Simulation summary

- amorphous HfO2 with 6.7 OH per nm², then modified (OH replaced by Br: 6.7 per nm²), recoil ejection of HfBr3 from the surface, kick along the outward normal to the group HfBr3 as a whole with ligands that it shared with its neighbours, which has 2 Hf-O and 1 Br-Hf bonds to the surface and whose Hf lies 2.07 Å below the highest atom, 1.19 nm² cell at 0 K, one trajectory after a recoil of 10.58 eV, the departing fragment being the kicked atoms with any ligands that hung on them, less any that have broken away: r²SCAN molecular dynamics (remark: a learned potential made the glass) sphere-projected magnetic moment of the leaving fragment at 236.04 fs 0.00 Bohr magnetons, sphere-projected magnetic moment of the leaving fragment at 281.03 fs 0.00 Bohr magnetons